Calculated properties

Crystal  Symmetry  Method  Remark  Result
Bi2FO5Ta  Pca21, #29  DFT (r2SCAN)  -  number of electrons in occupied 2p states per O atom 4.9; occupied O 2p band center relative to the valence band maximum -2.65 eV; number of electrons in occupied 2p states per F atom 5.6; occupied F 2p band center relative to the valence band maximum -4.32 eV
CrCsP2S3Se4  C2, #5  r2SCAN+rVV10  -  magnetic moment per atom 0.00 μ_B/atom
Ac2K3NdSe6  C2/m, #12  r2SCAN+rVV10  4f levels left out  energy above the convex hull 7 meV/atom; crystal density 5.02 g/cc; DFT+SOC formation energy -2.057 eV atom⁻¹
C16H20Mo6N6O22Zn  P-1, #2  r2SCAN+rVV10  -  elastic stiffness C45 -7.4 GPa; elastic stiffness C46 7.7 GPa; elastic stiffness C56 -5.1 GPa
alpha-As3V5  -  DFT (r2SCAN)  -  average Bader volume of V 10.9 Å3; average Bader volume of As 18.9 Å3
Al3Mg4  P6/mmm, #191  DFT (r2SCAN)  -  computed bandgap 0.00 eV
Pt3SnSr3  Cmcm, #63  DFT (r2SCAN)  -  minimum Pt–Pt interatomic distance 2.68 Å; nearest-neighbour Pt–Sn distance 2.73 Å; nearest-neighbour Sr–Pt distance 3.11 Å
AsBaCrO6  P312, #149  r2SCAN+U  -  Pugh ratio (K/G) 2.42; speed of sound (longitudinal) 5.90 km s⁻¹; transverse wave speed cT 3.05 km s⁻¹; mean acoustic wave velocity 3.41 km s⁻¹; θD 425 K; theoretical minimum κL 1.2 W/m·K
AuC2SnZr4  P-6m2, #187  DFT (r2SCAN)  -  plasma energy 3.61 eV; root-mean-square Fermi velocity 3.84 ×10⁵ m/s; λ × ρ0 17.1 ×10⁻¹⁶ Ω m²; lowest Drude plasma frequency 2.42 eV; plasma frequency along the direction where it is highest 4.07 eV; ρ0λ along the best axis 14.1 ×10⁻¹⁶ Ω m²
Sc4SiTe  C2/c, #15  DFT (r2SCAN)  -  magnetic moment per atom 0.00 μ_B/atom
GaHoNi  Pnma, #62  DFT (r2SCAN)  -  C_abs/V of a small sphere in water (400–700 nm) 19 μm²/μm³; C_abs/V of a small sphere in water (700–1350 nm) 5.8 μm²/μm³
La8Ni2Rh  C2/m, #12  DFT (r2SCAN)  -  number of electrons in occupied 3d states per Ni atom 8.8; normalized first moment of the occupied Ni 3d projected density of states about EF -2.04 eV
AcIMnO6  P312, #149  DFT (r2SCAN)  -  ab-plane hole mass 16 m0; c-axis hole mass mh,c 47 m0
Ga5IrSc  P4/mmm, #123  DFT (r2SCAN)  -  shear modulus G 45.3 GPa; tensile modulus 119 GPa; Poisson's ratio σ 0.32; crystal density 8.18 g/cc; incompressibility K 107 GPa; AU 0.66
SSe2Sn2  Cmc21, #36  r2SCAN+rVV10  elastically unstable  elastic stiffness C11 58.5 GPa; elastic stiffness C12 36.9 GPa; elastic stiffness C13 37.7 GPa; elastic stiffness C22 55.3 GPa; elastic stiffness C23 44.4 GPa; elastic stiffness C33 117 GPa
BaSrCdBiAs  Cmc21  r2SCAN+rVV10  -  electron band mass 0.13 m0